Calculated properties

O3 on Ru(0001) with 9.8 preadsorbed CO per nm², 1.02 nm² surface supercell by rev-vdW-DF2 (remark: an adsorbed state may be short-lived; it may split as it lands) → smallest bond length between O of the adsorbate and Ru of the surface 1.96 Å, O–O bond length in the adsorbate 1.42 Å